Computed values

formula  space group  system  experiment  functional  remark  result
CoPtAl2  P21  -  -  DFT-LDA  doubtful: it includes the strain energy of another functional's geometry  PtAl–CoAl mixing energy (P213 endmembers as reference) 38.06 meV per atom
Cs3F2Br  P-3m1  (10-10) in-plane biaxial strain of -4.5%  -  DFT (PBEsol)  -  minimum optical phonon frequency ω_min at the Γ point (imaginary modes negative) 40.45 cm⁻¹; average ε_∞ 2.682; direction-averaged n(0) 1.638
ZnS  P3m1  +2% (11-20) biaxial strain, out-of-plane dimension fixed  unstrained ZnS (phase not stated): static permittivity = 8.32 (298 K, component 11, clamped, at 10 kHz)  r2SCAN meta-GGA  -  static dielectric constant κ 9.0
RbPN2  Fd-3m  -  -  rVV10  -  Poisson's ratio (Voigt–Reuss–Hill average) 0.224; polycrystalline P-wave velocity 8.443 km s⁻¹; v_t (polycrystal) 5.036 km s⁻¹; Debye temperature (elastic) 697.8 K
ZrPd2Cd  Fm-3m  -  -  r2SCAN meta-GGA  -  second-order elastic constant C44 61.46 GPa; Poisson's ratio (Voigt–Reuss–Hill average) 0.387; polycrystalline P-wave velocity 4.463 km s⁻¹; v_t (polycrystal) 1.918 km s⁻¹; Debye temperature (elastic) 247.8 K
V2MoAl  Ama2  -  -  PET-MAD-S 1.6 (machine-learned potential)  -  Hill-averaged shear modulus G_H 76.27 GPa; Hill Young's modulus E_H 198.4 GPa; Poisson's ratio (Voigt–Reuss–Hill average) 0.300; polycrystalline P-wave velocity 6.373 km s⁻¹; v_t (polycrystal) 3.404 km s⁻¹; Debye temperature (elastic) 467.7 K
AlSiO3  P-31m  -  -  DFT (PBEsol)  without LO-TO splitting  highest-frequency Γ mode without LO–TO splitting 906 cm⁻¹
Ca2Au2Ag2Si3Ge  C2  -  -  PET-MAD-S 1.6 (machine-learned potential)  -  bulk modulus B_0 86 GPa
L10 NiFe  P4/mmm  +3% [100] uniaxial strain, lateral dimensions fixed  -  EAM (force field)  without LO-TO splitting  highest-frequency Γ mode without LO–TO splitting 451 cm⁻¹
FrAgHgS2  I-4m2  -  -  TPSS  -  harmonic mean of the directional hole effective masses 0.410 m0
LuAu2In2  I4/mmm  in the unit cell of LaAu2In2  -  DFT (PBEsol)  -  D(E) averaged from about 0.2 eV below to about 0.2 eV above E_F 0.469 states/eV per atom; direction-averaged ω_p 5.983 eV; Drude ħω_p (ab-plane component) 6.129 eV; ω_p ∥ c 5.679 eV; direction-averaged ρλ 11.91 10⁻¹⁶ Ω m²; ρ_0λ within the basal plane 11.27 10⁻¹⁶ Ω m²
K2NaBi  F-43m  -  -  DFT (PBEsol)  -  polycrystalline P-wave velocity 2.594 km s⁻¹; v_t (polycrystal) 1.424 km s⁻¹; Debye temperature (elastic) 145.4 K